Calculated properties

compound & symmetry & theory & result \\
\hline
CdPrSbO & P4/nmm, No. 129 & r2SCAN & splitting of the top two valence bands 0.00 eV \\
Y4MgIr & F-43m & r2SCAN & CIE L* 80; CIELAB a* -3; colour coordinate b* 0.00; C* 3 \\
AgSb & P-1 & HSE06 & computed energy gap including spin-orbit interaction 0.00 eV \\
AlMoHf & Imma, No. 74 & r2SCAN & elastic constant C$_{11}$ 287 GPa; elastic constant C$_{12}$ 92.6 GPa; elastic constant C$_{13}$ 117 GPa; elastic constant C$_{22}$ 264 GPa; elastic constant C$_{23}$ 125 GPa; elastic constant C$_{33}$ 248 GPa \\
SnZnPt$_6$ & P4/mmm, No. 123 & r2SCAN & 5d-projected local density of states at the Fermi level per eV per platinum atom 0.85; 3d-projected local density of states at the Fermi level per eV per zinc atom 0.009; 5s-projected local density of states at the Fermi level per eV per tin atom 0.096; 5p-projected local density of states at the Fermi level per eV per tin atom 0.16 \\
Ga$_2$IrSc$_6$ & Immm, No. 71 & r2SCAN & n(Sc 3d) per atom summed over filled states 1.8; E$_F$-referenced center of mass of the occupied Sc 3d partial DOS -1.32 eV; n(Ir 5d) per atom summed over filled states 8.1; E$_F$-referenced center of mass of the occupied Ir 5d partial DOS -2.76 eV; n(Ga 4s) per atom summed over filled states 1.2; E$_F$-referenced center of mass of the occupied Ga 4s partial DOS -6.42 eV \\
Bi$_2$Ra$_3$O$_6$ & I4/mmm, No. 139 & r2SCAN shifted to the HSE06 gap & long-wavelength limit of the optical refractive index n$_∞$ 2.33; ε$_∞$ 5.45; optical constant n at 589 nm 2.55; long-wavelength Δn 0.128; 589 nm birefringence 0.310; direct absorption onset at α = 1 μm⁻¹ 1.87 eV \\
C8H8AgN3O3 & P-1 & r2SCAN+rVV10 shifted to the HSE06 gap & n(589 nm) at 3° from the a axis 1.60; refractive index at 25° from [001] at a wavelength of 589 nm 1.94; refractive index at 589 nm for light polarized at 36° to b 2.04 \\